DFT results

formula	case	method	remark	result
MoOCl$_4$* dissociation to MoCl$_4$* + O* on NH/Mo(110) with 5.3 NH species/nm²	cell cross-section 1.12 nm^2	optB88-vdW//rev-vdW-DF2	the same calculation in rev-vdW-DF2 missed its lab check on clean surfaces' barriers; the layer rearranges into a higher form than its reference, and a lower one may exist	energy of the transition state relative to the gas-phase reactant -5.47 eV; energy of the transition state less that on the clean surface, both relative to the gas 0.39 eV
the reaction CH3CH(CH3)CHC(CH3)CH3* → CH3C(CH3)CHC(CH3)CH3* + H* on Ru(0001)	-	RPBE//rev-vdW-DF2	-	energy of the transition state relative to the gas-phase reactant 0.95 eV
the reaction Rh(acac)(cod)* → Rh(cyclo[CH2CH2CHCHCH2CHCHCH])(acac)* + H* on Rh(111) precovered with 1.3 acac per nm²	1.57 nm² cell, acac: acetylacetonate, cod: 1,5-cyclooctadiene	rev-vdW-DF2	this method missed its lab check on clean surfaces' barriers; any barrier to entering the layer is left out	energy of the transition state relative to the gas-phase reactant -1.57 eV
reaction Cu(dmap)2* → Cu(CH3N(CH3)CH2CH(CH2)O)(dmap)* + H* on Al-terminated θ-CuAl2(001) precovered with 21.9 Cu per nm²	1.83 nm² cell, dmap: 1-dimethylamino-2-propoxide	optB88-vdW//rev-vdW-DF2	the same calculation in rev-vdW-DF2 missed its lab check on clean surfaces' barriers; the layer has a lower arrangement that the search missed; the barrier may be far too high, as the path may not begin at the reactant's lowest pose; the surface itself rearranges; the layer rearranges into a lower form than its reference; the layer is metastable	energy of the transition state relative to the gas-phase reactant -2.38 eV